DFT results

Task: estimate the r2SCAN result for RbScO₂ (No. 194) (-4.5% isotropic strain within the (0001) plane).
Answer: mean electron mass 0.58 m_e

Q: What does LDA give for Mg₃ZnS₄ (No. 12) (-2.4% isotropic strain within the (010) plane) (remark: doubtful)?
A: The mean electron mass is 0.30 m_e.

Task: estimate the r2SCAN result for Mg₂GeSiO₆ (No. 146) (+1% isotropic strain within the (0001) plane).
Answer: mean electron mass 0.41 m_e

Q: What does PBE give for SnSiO₄ (No. 3) ((001) in-plane biaxial strain of +2%, no out-of-plane cell relaxation)?
A: The mean electron mass is 0.55 m_e.

Q: What does PBE give for SrMgCl₄ (No. 36)?
A: The mean electron mass is 0.39 m_e.

Task: estimate the BLYP+U result for Sr2HfTiO6 (Amm2) (-1.5% biaxial strain in the (001) plane) (remark: doubtful).
Answer: mean electron mass 1.79 m_e

Task: estimate the PBE result for In₆TeO₁₂ (No. 148).
Answer: mean electron mass 0.17 m_e

Task: estimate the vdW-DF2 result for YLuSi₂O₇ (No. 5) (+1.6% isotropic strain within the (001) plane).
Answer: mean electron mass 0.53 m_e